CoNiZnAl (space group P4mm) was studied in r2SCAN, where its bulk modulus B equals 159 GPa.
Within r2SCAN, Ti2Nb8Mo (space group C2/m) is found to have a bulk modulus B of 168 GPa.
LaSi3N5 (space group P212121) was studied in r2SCAN, where its bulk modulus B equals 178 GPa.
Mg4Pd2GaAl (space group P-6m2) was studied in r2SCAN, where its bulk modulus B equals 80 GPa.